InGaAsSb (P3m1), +1.6% biaxial strain in the (10-10) plane, other dimensions held by LDA (remark: doubtful) -> energy relative to the unstrained cell 5.105 meV/atom
ordered Rb0.4K0.6Cl (C2/m) by PBE0@PBE -> calculated band gap 7.2 eV
Lu3Mn3Ga2Si (P-6), spins ferromagnetic by PBE (remark: doubtful: it includes the strain energy of another functional's geometry) -> formation energy -0.4 eV per atom
GeSi5 (Pmma), -2.4% uniaxial strain along [010], other dimensions held by PBEsol (remark: doubtful: the gap is so narrow that the bands may be inverted) -> mean electron effective mass 0.28 electron masses
ordered Ba0.5Sr0.5Ga2Te4 (C2), +1.5% uniaxial strain along [001] by PBEsol (remark: doubtful: the gap is so narrow that the bands may be crossed or inverted) -> calculated smallest direct gap 0.543 eV
In2AlN2As (Pm), -0.8% biaxial strain in the (010) plane by MACE-MPA-0 (machine-learned potential) -> volume 17 Å³ per atom
ordered Ga0.5Al0.5N (P3m1), +1.5% uniaxial strain along [1-100], other dimensions held by PET-OMat-S+D3(BJ) (machine-learned potential) -> energy relative to the unstrained cell 2.798 meV/atom, uniaxial stress, positive in tension 5.361 GPa
Ba4V6MoO16 (Fmm2) by PBE+U -> volume 20 Å³ per atom